First-principles data

Q: What does r2SCAN ΔSCF on r2SCAN+rVV10 geometries give for a Cl atom (in Cl2Sb; bonded to Sb; one of 2 alike) of the adsorbed product of the step Si-H* + SbCl3 → Si-SbCl2* + HCl on Si(100)-(2×1):H with H–Si–Si–H dimers (θ = 0.85 nm⁻²) (remark: its lab check passed, but had no case like this; the product may have lower forms; less sure, as electrons probably drifted into a level that the hole pulls down)?
A: The EB(Cl 2p3/2) (adsorbate-free surface E_vac = 0, calibrated to one experimental line) is 203.67 eV.

Q: What does HSE06 ΔSCF on r2SCAN+rVV10 geometries give for a Cl atom (bonded to Zr, and to Si of the surface; one of 2 alike) of intact adsorbed ZrCl4 on bare Si0.5Ge0.5(100), with buckled dimers (p(2×2)) (coverage 0.82 per nm²) (remark: its lab check passed, but had no case like this; one random arrangement of the alloy)?
A: The EB(Cl 2p3/2) (adsorbate-free surface E_vac = 0, calibrated to one experimental line) is 204.60 eV.

Task: estimate the PBEsol ΔSCF on r2SCAN+rVV10 geometries result for a Cl atom (bonded to Ge) of intact adsorbed GeCl4 on bare Ir(111) (coverage 0.98 per nm²) (remark: its lab check passed, but had no case like this; partly dissociated, with a bond stretched by over 18%; at best metastable, as a reacted form is lower; a charge-transfer final state, so the main line may lie higher).
Answer: BE(Cl 2p3/2) relative to the Fermi edge with single-line experimental calibration 198.14 eV

Q: What does HSE06 ΔSCF on r2SCAN+rVV10 geometries give for a Cl atom (bonded to Si, and to Hf of the surface; Cl-Si 2.15 Å, Cl-surface Hf 2.83 Å) of intact adsorbed Si2Cl6 on pristine monoclinic HfO2(-111) (θ = 0.76 nm⁻²) (remark: its lab check passed, but had no case like this; at best metastable, as a reacted form is lower)?
A: The EB(Cl 2p3/2) (adsorbate-free surface E_vac = 0, calibrated to one experimental line) is 205.11 eV.